r2SCAN predicts that the (211) surface of TcW3 in #225 has a WF of 4.35 eV.
r2SCAN predicts that the (111) surface of HfNbOs2 in Fm-3m has a WF of 3.46 eV.
r2SCAN predicts that the (11-20) surface of TlMgSc in #194 has a WF of 3.93 eV.
PBE predicts that the (100) surface of rocksalt LaSe has a WF of 2.48 eV.
In experiments on Tc (P63/mmc), the work function is 4.88 eV (polycrystal). r2SCAN predicts that the (20-21) surface of hexagonal close-packed Tc has a WF of 4.66 eV.
r2SCAN predicts that the (103) surface of Ni2YGe2 in #139 (spin polarization neglected) has a WF of 4.21 eV.
r2SCAN predicts that the (112) surface of HfCu2Si2 in I4/mmm has a WF of 4.68 eV.
r2SCAN predicts that the (111) surface of L12 Ir3Zr has a WF of 4.70 eV.
r2SCAN predicts that the (110) surface of B2 ZnRh has a WF of 4.84 eV.
r2SCAN gives the (101) surface of NbOsIr2 in P4/mmm a WF of 4.52 eV.
r2SCAN gives the (110) surface of Re3V in #223 a WF of 3.99 eV.
r2SCAN gives the (001) surface of ZrPd in Cmcm a WF of 3.93 eV.
r2SCAN predicts that the (112) surface of Pd2LuSi2 in #139 has a WF of 4.49 eV.
r2SCAN gives the (001) surface of ZrMoSi in Pnma a WF of 4.09 eV.
r2SCAN gives the (001) surface of Os2Al3 in I4/mmm a WF of 3.22 eV.
r2SCAN predicts that the (211) surface of ScRe in Pm-3m has a WF of 3.12 eV.